Calculated properties

crystal & system & functional & remark & piezoelectrically stiffened longitudinal sound velocity along the c axis [km/s] \\
\hline
wurtzite-type AlN with beryllium substituted on 12.5% and silicon on 12.5% of the cation sites & stress-free, one quasi-random Al36Be6Si6N48 cell & r2SCAN & - & 10.97 \\
wurtzite ZnO with Be on 25% of the cation sites & (0001) film at 0% biaxial strain, one quasi-random Zn36Be12O48 cell & PBEsol & not checked against measurements & 6.89 \\
wurtzite Al0.83Sc0.17N containing 2.08 at.% indium relative to total cations & stress-free, one quasi-random Al39Sc8InN48 cell & HSE06 & - & 9.71 \\
wurtzite-type GaN with calcium substituted on 16.7% and tin on 16.7% of the cation sites & stress-free, one quasi-random Ga32Ca8Sn8N48 cell & HSE06 & not checked against measurements & 6.91 \\
wurtzite Al0.75Sc0.25N containing 16.7 at.% lanthanum relative to total cations & (0001) film at -2% biaxial strain, one quasi-random Al28Sc12La8N48 cell & r2SCAN & not checked against measurements & 7.85 \\
wurtzite-type AlN with magnesium substituted on 25% and tantalum on 12.5% of the cation sites & (0001) film at +2% biaxial strain, one quasi-random Al30Mg12Ta6N48 cell & r2SCAN+rVV10 & not checked against measurements & 7.52 \\
wurtzite GaN with Gd on 33.3% of the cation sites & (0001) film at -2% biaxial strain, one quasi-random Ga32Gd16N48 cell & r2SCAN & not checked against measurements & 6.03 \\
wurtzite-type Al0.75Sc0.25N with calcium substituted on 4.17% and zirconium on 4.17% of the cation sites & stress-free, one quasi-random Al32Sc12Zr2Ca2N48 cell & r2SCAN & - & 8.86 \\
wurtzite AlN with Ga on 4.17% of the cation sites and Y on 4.17% of the cation sites & stress-free, one quasi-random Al44Ga2Y2N48 cell & HSE06 & - & 10.43 \\
wurtzite GaN containing 8.33 at.% boron relative to total cations & (0001) film at +2% biaxial strain, one quasi-random Ga44B4N48 cell & r2SCAN & not checked against measurements & 8.10 \\
wurtzite AlN containing 41.7 at.% scandium relative to total cations & (0001) film at -2% biaxial strain, one quasi-random Al28Sc20N48 cell & LDA & not checked against measurements & 8.35 \\
wurtzite-type GaN with beryllium substituted on 12.5% and hafnium on 12.5% of the cation sites & stress-free, one quasi-random Ga36Be6Hf6N48 cell & r2SCAN+rVV10 & not checked against measurements & 6.96 \\